{"compound": "gas-phase reaction TeBr2 → TeBr + Br", "method": "a collision-limit estimate on CCSD(T)//PBE0-D3(BJ)", "remark": "not checked against measurements; spin-orbit coupling is treated only roughly", "log10 of an upper bound on the high-pressure rate constant in s⁻¹ at 200 °C": -5.8, "log10 of an upper bound on the high-pressure rate constant in s⁻¹ at 300 °C": -2.1, "log10 of an upper bound on the high-pressure rate constant in s⁻¹ at 400 °C": 0.5}
{"compound": "gas-phase reaction [ZrCl4]2 → 2 ZrCl4", "method": "a collision-limit estimate on r2SCAN-D4//PBE0-D3(BJ)", "remark": "not checked against measurements; at the collision or kT/h limit", "log10 of an upper bound on the high-pressure rate constant in s⁻¹ at 200 °C": 13.0}
{"compound": "the gas-phase reaction Si(OH)4 → Si(OH)3 + OH", "method": "a collision-limit estimate on ωB97M-V//PBE0-D3(BJ)", "remark": "not checked against measurements", "log10 of an upper bound on the high-pressure rate constant in s⁻¹ at 200 °C": -44.7, "log10 of an upper bound on the high-pressure rate constant in s⁻¹ at 300 °C": -33.6, "log10 of an upper bound on the high-pressure rate constant in s⁻¹ at 400 °C": -25.9}
{"compound": "gas-phase reaction GaEt → Ga + Et", "method": "a collision-limit estimate on r2SCAN-D4//PBE0-D3(BJ)", "remark": "not checked against measurements", "log10 of an upper bound on the high-pressure rate constant in s⁻¹ at 200 °C": -7.3, "log10 of an upper bound on the high-pressure rate constant in s⁻¹ at 300 °C": -3.1, "log10 of an upper bound on the high-pressure rate constant in s⁻¹ at 400 °C": -0.2}
{"compound": "gas-phase reaction Zr(NEt2)(OMe)3 → Zr(NEt2)(OMe)2 + OMe", "method": "a collision-limit estimate on ωB97M(2)//PBE0-D3(BJ)", "remark": "not checked against measurements", "log10 of an upper bound on the high-pressure rate constant in s⁻¹ at 200 °C": -32.5, "log10 of an upper bound on the high-pressure rate constant in s⁻¹ at 300 °C": -23.4, "log10 of an upper bound on the high-pressure rate constant in s⁻¹ at 400 °C": -17.0}
{"compound": "gas-phase reaction SiH2(PMe3) → SiH2 + PMe3", "method": "a collision-limit estimate on CCSD(T)//PBE0-D3(BJ)", "remark": "not checked against measurements", "log10 of an upper bound on the high-pressure rate constant in s⁻¹ at 200 °C": 0.1, "log10 of an upper bound on the high-pressure rate constant in s⁻¹ at 300 °C": 3.1, "log10 of an upper bound on the high-pressure rate constant in s⁻¹ at 400 °C": 5.1}
{"compound": "gas-phase reaction Lu(OMe)3 → Lu(OMe)2 + OMe", "method": "a collision-limit estimate on PBE0-D3(BJ)", "remark": "not checked against measurements", "log10 of an upper bound on the high-pressure rate constant in s⁻¹ at 200 °C": -28.6, "log10 of an upper bound on the high-pressure rate constant in s⁻¹ at 300 °C": -20.5, "log10 of an upper bound on the high-pressure rate constant in s⁻¹ at 400 °C": -14.8}
{"compound": "gas-phase reaction ZnH(OtBu) → Zn(OtBu) + H", "method": "a collision-limit estimate on ωB97M-V//PBE0-D3(BJ)", "remark": "not checked against measurements", "log10 of an upper bound on the high-pressure rate constant in s⁻¹ at 200 °C": -21.3, "log10 of an upper bound on the high-pressure rate constant in s⁻¹ at 300 °C": -14.7, "log10 of an upper bound on the high-pressure rate constant in s⁻¹ at 400 °C": -10.1}